Crystal; System; Method; Remark; Isotropic ⁶⁹Ga hyperfine coupling a [MHz]; Axial ⁶⁹Ga hyperfine coupling b (A∥ = a + 2b) [MHz]
GaN; manganese–nitrogen complex (Mn_{Ga}–Nᵢ), charge -1, spin 2, about Cs symmetry, nucleus: Ga with 4 N at 1.92 to 1.96 Å, 3.19 Å from the atom with the most spin, mean of 2 alike; DD-PBE0 on HSE06 geometries; the isotropic part lacks core polarization; 12.3; 0.78